First-principles data

Experimentally, Ga0.8Al0.2Sb (alloy, F-43m) has a band gap of 0.94 eV (300 K, cast ingot, p-type 8.6e17 to 2.8e18 cm-3, optical).
Task: estimate the HSE06 result for the (100) surface of ordered Ga0.8Al0.2Sb in No. 119 (t_film = 6.5 Å).
Answer: calculated band gap E_g 0.54 eV

Task: estimate the HSE06 result for Ca substituting for La in La2MgSi2 in No. 127 (1/12 substitution).
Answer: DOS near E_F (about ±0.4 eV) 0.317 states/eV per atom

Q: What does r²SCAN give for Te substituting for Cu in stannite copper cadmium tin sulfide (1/8 substitution)?
A: The unit cell dimension a is 5.590 Å, the cell length c is 11.17 Å, the average nearest-neighbor distance at the 4-coordinate dopant site is 2.805 Å and the volume change per atom is 2.912 %.

Q: What does HSEsol give for vanadium substituting for Cr (4-fold site) in Cr5MgSe8 in No. 119 (1/10 substitution)?
A: The net μ_spin per cell is 31 μ_B and the maximum spin magnetic moment on a single atom is 3.895 μ_B.

Q: What does LDA give for a 2D form of ZnPS3 in No. 148 (number of layers: 4)?
A: The E_vac − E_VBM is 6.16 eV.

Q: What does PBEsol give for InSc2Se in No. 194?
A: The B_0 is 76 GPa.

Task: estimate the r²SCAN result for Sc8PdCu2 in C2/m.
Answer: unit cell dimension a 16.01 Å, unit cell dimension b 4.736 Å and cell length c 6.320 Å

Q: What does PET-OMat-S (machine-learned potential) give for Al2Cu3Co5 in No. 6?
A: The B_0 is 151 GPa.

Task: estimate the PET-OMat-S (machine-learned potential) result for neutral antisite In on the Zn sublattice (site 2 of 3) in InZn4Pt3La2 in No. 115 (vs. pure elements, 30 atoms/cell).
Answer: energy of formation 0.17 eV

Task: estimate the r2SCAN+SOC result for the (001) surface of GaAuBa in No. 198 (t_film = 13.8 Å).
Answer: calculated band gap E_g 0.00 eV

Measurements on PbS (Fm-3m) find an ionisation energy of 5 eV (photoemission threshold).
Task: estimate the EV93 result for the (010) surface of lead sulfide in No. 11 (t_film = 4.0 Å).
Answer: E_vac − E_VBM 4.29 eV

Task: estimate the r²SCAN result for ordered Hf4.75Ti0.25N2 in No. 1.
Answer: DOS near E_F (about ±0.4 eV) 0.523 states/eV per atom